I41/a BaWO4(001) on Fd-3m CoCr2O4(100) by r2SCAN+rVV10 → d$_{min}$ (film–substrate) 2.02 Å, interface dipole potential step ΔV -0.813 eV
Pm-3m LuPd(110) on Fm-3m CaF2(111) by r2SCAN+rVV10 → d$_{min}$ (film–substrate) 2.16 Å, interface dipole potential step ΔV 1.25 eV
cubic InP(110) grown on SiO$_2$(100) (I$\bar{4}$2d) by r2SCAN+rVV10 → d$_{min}$ (film–substrate) 1.68 Å
hexagonal Nb$_2$AlC(0001) grown on tetragonal InGaAs$_2$(100) [zincblende (110)] by r2SCAN+rVV10 → d$_{min}$ (film–substrate) 2.53 Å, interface dipole potential step ΔV 0.478 eV
P-62m Pd2Si(10-10) on Immm Rb2PtS2(011) by r2SCAN+rVV10 → d$_{min}$ (film–substrate) 2.51 Å, interface dipole potential step ΔV 2.95 eV
Fm-3m Ni(111) on R-3m B(10-11) by r2SCAN+rVV10 → d$_{min}$ (film–substrate) 2.00 Å
cubic LaMg$_3$(111) grown on hexagonal BN(0001) by r2SCAN+rVV10 → d$_{min}$ (film–substrate) 2.95 Å, interface dipole potential step ΔV 0.493 eV
Pnma HfSi(001) on I41/amd BaCu2O2(112) by r2SCAN+rVV10 → d$_{min}$ (film–substrate) 1.90 Å, interface dipole potential step ΔV 0.0635 eV
Fm-3m Al(100) on Fm-3m RbI(100) by r2SCAN+rVV10 → d$_{min}$ (film–substrate) 3.33 Å, interface dipole potential step ΔV 0.632 eV
TiSi$_2$(010) (Cmcm) grown on cubic Gd$_3$Ga$_5$O$_{12}$(110) by r2SCAN+rVV10 → d$_{min}$ (film–substrate) 1.78 Å, interface dipole potential step ΔV 1.89 eV
cubic FeRh(100) grown on orthorhombic AlO$_2$H(100) by r2SCAN+rVV10 → d$_{min}$ (film–substrate) 2.36 Å, interface dipole potential step ΔV 1.26 eV
tetragonal SrGa$_4$(101) grown on tetragonal MgGeAs$_2$(110), lattice match 2 by r2SCAN+rVV10 → d$_{min}$ (film–substrate) 2.71 Å, interface dipole potential step ΔV -2.32 eV
tetragonal Hf$_2$Si(101) grown on rhombohedral RbSmS$_2$(10$\bar{1}$1), lattice match 2 by r2SCAN+rVV10 → d$_{min}$ (film–substrate) 2.44 Å, interface dipole potential step ΔV 1.53 eV
cubic Mo(110) grown on cubic BN(110) by r2SCAN+rVV10 → d$_{min}$ (film–substrate) 2.10 Å, interface dipole potential step ΔV -0.393 eV
Cmcm ZrSi2(021) on C2/c SrGa4O7(110) by r2SCAN+rVV10 → d$_{min}$ (film–substrate) 1.72 Å, interface dipole potential step ΔV 1.57 eV
cubic Cu(110) grown on cubic LuN(100), lattice match 2 by r2SCAN+rVV10 → d$_{min}$ (film–substrate) 1.99 Å, interface dipole potential step ΔV 1.69 eV
tetragonal BaNb$_7$O$_9$(001) grown on hexagonal SrAgP(10$\bar{1}$0) by r2SCAN+rVV10 → d$_{min}$ (film–substrate) 2.18 Å, interface dipole potential step ΔV -1.53 eV
TiSi$_2$(010) (Cmcm) grown on cubic GaAs(100) by r2SCAN+rVV10 → d$_{min}$ (film–substrate) 2.46 Å, interface dipole potential step ΔV -1.96 eV
rhombohedral Ni$_3$S$_2$(10$\bar{1}$1) grown on rhombohedral MgAl$_2$Se$_4$(0001) by r2SCAN+rVV10 → d$_{min}$ (film–substrate) 3.03 Å, interface dipole potential step ΔV 0.254 eV
cubic Na(110) grown on rhombohedral FeBO$_3$(10$\bar{1}$4) by r2SCAN+rVV10 → d$_{min}$ (film–substrate) 2.15 Å, interface dipole potential step ΔV -2.86 eV
cubic Rh(100) grown on tetragonal AgTcO$_4$(001) by r2SCAN+rVV10 → d$_{min}$ (film–substrate) 2.00 Å, interface dipole potential step ΔV -0.438 eV
tetragonal WSi$_2$(101) grown on orthorhombic SiS$_2$(110), lattice match 3 by r2SCAN+rVV10 → d$_{min}$ (film–substrate) 2.87 Å, interface dipole potential step ΔV 0.425 eV
orthorhombic CaNb$_2$O$_6$(010) grown on trigonal SiO$_2$(10$\bar{1}$0) by r2SCAN+rVV10 → d$_{min}$ (film–substrate) 1.65 Å
I4/mcm Ta2Si(101) on Ama2 Sr2SnS4(010) by r2SCAN+rVV10 → d$_{min}$ (film–substrate) 2.22 Å, interface dipole potential step ΔV 1.12 eV
cubic BaS(100) grown on cubic Si(111) by r2SCAN+rVV10 → d$_{min}$ (film–substrate) 2.28 Å
cubic Cu(111) grown on trigonal SrZn$_2$As$_2$(0001) by r2SCAN+rVV10 → d$_{min}$ (film–substrate) 2.49 Å, interface dipole potential step ΔV 1.18 eV
cubic ScPt(111) grown on hexagonal MoTe$_2$(0001) by r2SCAN+rVV10 → d$_{min}$ (film–substrate) 2.60 Å, interface dipole potential step ΔV 0.00804 eV
hexagonal MnAs(10$\bar{1}$1) grown on orthorhombic BaPdS$_2$(110) by r2SCAN+rVV10 → d$_{min}$ (film–substrate) 2.36 Å, interface dipole potential step ΔV 0.337 eV
Fm-3m ScS(100) on Fm-3m MgSe(100) by r2SCAN+rVV10 → d$_{min}$ (film–substrate) 2.85 Å, interface dipole potential step ΔV -0.210 eV
cubic Pt(100) grown on orthorhombic Ta$_3$N$_5$(023) by r2SCAN+rVV10 → d$_{min}$ (film–substrate) 2.00 Å, interface dipole potential step ΔV 0.553 eV
orthorhombic Cu$_3$Ge(001) grown on orthorhombic BaCu$_2$Se$_2$(100) by r2SCAN+rVV10 → d$_{min}$ (film–substrate) 2.47 Å, interface dipole potential step ΔV -0.288 eV
Fm-3m Au(100) on P4/nmm LaOF(001) by r2SCAN+rVV10 → d$_{min}$ (film–substrate) 2.43 Å, interface dipole potential step ΔV -0.309 eV